Calculated properties

According to ωB97M-V/SMD//B3LYP-D4 with no outer waters, [WO(H2PO4)2(OH)2(H2O)](aq) (distorted octahedral, singlet, ligand bound by 2 phosphoryl O, protonated at phosphoryl O ×4; ligand, in any protonation state: phosphate) has a lowest Wiberg bond order from W to the ligand's phosphoryl O of 0.58, a highest Wiberg bond order from W to the ligand's phosphoryl O of 0.61, a Wiberg bond order from W to oxo of 1.88, a Wiberg bond order from W to hydroxide of 0.93 and a Wiberg bond order from W to water of 0.18.